Computed values

BaMgAg2In in I-4m2, (100) surface, 6.8 Å film / r²SCAN / mean distance to the nearest neighbour 2.934 Å / distance between the film's outermost nuclei 4.451 Å / shortest distance between two atoms 2.775 Å